Simulation summary

With DFT (r2SCAN), we obtain for an In atom (bonded to 5 O; 3.80 Å from the defect) at an O vacancy (charge 0; the missing O was bonded to 2 In, 1 Ga and 1 Zn; nearest metals Ga at 1.6 Å, Zn at 1.7 Å, In at 2.5 Å, In at 3.2 Å and Ga at 3.8 Å) in a-InGaZnO4 at a low density of 5.24 g/cm³ (remark: such values missed their lab check, which had only other elements; a learned potential made the glass) an indium-115 quadrupolar coupling C_Q of 217 MHz and an EFG asymmetry parameter η of 0.85.